DFT results

compound  space group  theory  formation enthalpy [eV atom⁻¹]
Ba2IrCu  R3m  mBEEF  -0.2